First-principles data

cubic BAs, substitutional Sb on the B site, net spin moment: 0 μB for charge +2, 1 μB for charge +1 by DD-r2SCAN (remark: such values missed their lab check) -> relaxation energy (charge +2, from the geometry of charge +1) 0.09 eV, Huang Rhys factor (charge +2, from the geometry of charge +1) 2.6, effective phonon energy (charge +2, along the +2/+1 configuration coordinate) 34 meV, relaxation energy (charge +1, from the geometry of charge +2) 0.09 eV, Huang Rhys factor (charge +1, from the geometry of charge +2) 2.6, effective phonon energy (charge +1, along the +2/+1 configuration coordinate) 32 meV
Mo(CH2CHCH2)4 + BH3 → MoH(CH2CHCH2)3 + BH2CH2CHCH2 (gas-phase ligand exchange) by transition-state theory with Eckart tunneling on PBE0-D3(BJ)//ωB97X-D3(BJ) (remark: not checked against measurements; the pair may be trapped as a complex) -> log10 of the rate constant in cm³ molecule⁻¹ s⁻¹ (100 °C, high-pressure limit) -18.6, log10 of the rate constant in cm³ molecule⁻¹ s⁻¹ (200 °C, high-pressure limit) -17.4, log10 of the rate constant in cm³ molecule⁻¹ s⁻¹ (300 °C, high-pressure limit) -16.6, log10 of the rate constant in cm³ molecule⁻¹ s⁻¹ (400 °C, high-pressure limit) -16.1
the reaction 12/5 Ti5Si3(s) + Ti(CH3)Cl3(g) → 9/5 Ti5Si4(s) + 3/2 TiCl2(s) + 3/2 TiH2(s) + TiC(s) by rev-vdW-DF2 (remark: this method missed its lab check, putting depositions too far uphill) -> electronic reaction energy -3.57 eV, reaction free energy with each gas at 1 bar (200 °C) -2.24 eV, reaction free energy with each gas at 1 bar (300 °C) -1.94 eV, reaction free energy with each gas at 1 bar (400 °C) -1.65 eV
rock salt Al0.67Sc0.33N with Hf on 4.17% of the cation sites and C on 4.17% of the anion sites, stress-free, one quasi-random Al30Sc16Hf2C2N46 cell by r2SCAN+rVV10 -> volume per cation site 19.16 Å³
SnH3(CH3) + SiH4 → SnH4 + SiH3CH3 (gas-phase ligand exchange) by transition-state theory with Eckart tunneling on PBE0-D3(BJ)//ωB97X-D3(BJ) (remark: not checked against measurements) -> log10 of the rate constant in cm³ molecule⁻¹ s⁻¹ (100 °C, high-pressure limit) -49.4, log10 of the rate constant in cm³ molecule⁻¹ s⁻¹ (200 °C, high-pressure limit) -41.6, log10 of the rate constant in cm³ molecule⁻¹ s⁻¹ (300 °C, high-pressure limit) -36.6, log10 of the rate constant in cm³ molecule⁻¹ s⁻¹ (400 °C, high-pressure limit) -33.0
bond scission step AlH(CH3)2* → Al(CH3)2* + H* on the Al/Sc-terminated (111) facet of Al3Sc at an initial coverage of 5.2 I* per nm², supercell area of 1.16 nm² by r2SCAN+rVV10//rev-vdW-DF2 (remark: the same calculation in rev-vdW-DF2 missed its lab check on clean surfaces' barriers; any barrier to entering the layer is left out) -> energy of the transition state relative to the gas-phase reactant -1.22 eV
In-Ga-Zn oxide (amorphous, 1:2:1 metal atomic ratio), Ga atom (bonded to 4 O; 2.87 Å from the defect) at an O vacancy (charge +2; the missing O was bonded to 2 Ga and 1 Zn; nearest metals Zn at 2.1 Å, Ga at 2.3 Å, Ga at 2.9 Å, Ga at 3.0 Å and Zn at 3.7 Å) by HSE06 on r2SCAN geometries (remark: such values missed their lab check; a learned potential made the glass; the sign means little, as η is near 1) -> quadrupole coupling C_Q of ⁷¹Ga 21.8 MHz
F⁻-assisted aqueous-phase H2O2 oxidation of Si-H in Si(OH)3-H, 3 extra explicit water molecules, etchant 1 M with components pre-complexed, non-lowest alternative, multi-step oxidation by PBE0-D3(BJ)/SMD//B3LYP-D4 (remark: this method missed its lab check) -> Gibbs energy barrier at 25 °C (largest rise from the reactants or any minimum reached first) 89.9 kJ/mol
Ru (P63/mmc), Al on one Ru site paired with Cl displaced from the center of a second, vacant Ru site, supercell size: 96 sites by RPBE on rescaled r2SCAN geometries (remark: not checked against measurements; may include binding to the vacancy beside Cl; the interaction reaches far, so further shells and periodic images may matter; only an order of magnitude, with no vibrational entropy) -> log10 of the equilibrium pairing constant (the pairs' concentration over the product of the lone atoms', all per host atom, in dilute solution at 100 °C) 3.7, log10 of the equilibrium pairing constant (the pairs' concentration over the product of the lone atoms', all per host atom, in dilute solution at 400 °C) 2.5
BN (F-43m), Be on B's site next to interstitial H, in its lowest form at each charge by DFT-HSE06 (remark: the pair may not be bound; not checked against measurements) -> change in formation energy at a hydrostatic volume change of -1.5% (charge -2, Fermi level at the valence band top) 298 meV, change in formation energy at a hydrostatic volume change of +1.5% (charge -2, Fermi level at the valence band top) -298 meV, change in formation energy at -2% biaxial strain in the (001) plane in the most favourable orientation (charge -2, Fermi level at the valence band top) 369 meV, change in formation energy at +2% biaxial strain in the (001) plane in the most favourable orientation (charge -2, Fermi level at the valence band top) -1010 meV, change in formation energy at -1% strain under uniaxial stress along [110] in the most favourable orientation (charge -2, Fermi level at the valence band top) 20 meV, change in formation energy at +1% strain under uniaxial stress along [110] in the most favourable orientation (charge -2, Fermi level at the valence band top) -292 meV
O-deficient site (V_O) with added H close to the a-Al2O3/a-InGa3Zn2O8 interface, 5.2 angstroms inside the Al2O3 (amorphous) from interface 1 by DFT-HSE06 (remark: one site in one model; a lower structure may be missing; the passivant doesn't stay bonded at the defect; its depth differs with its charge; not checked against measurements) -> binding energy (positive if bound) relative to a free H atom (charge +2 before and after) 1.40 eV
In-Ga-Zn oxide (amorphous, 1:4:1 metal atomic ratio), O atom (bonded to 2 In and 2 Ga; 3.71 Å from the defect) at interstitial H (charge -1; as a hydroxyl; nearest metals Ga at 2.5 Å, Ga at 2.6 Å, In at 2.8 Å, Ga at 2.8 Å and Ga at 3.6 Å) by HSE06 on r2SCAN geometries (remark: such values missed their lab check; a learned potential made the glass; metals trap two of the electrons, and in HSE06 such forms are almost never as stable as charge +1) -> quadrupole coupling C_Q of ¹⁷O 3.99 MHz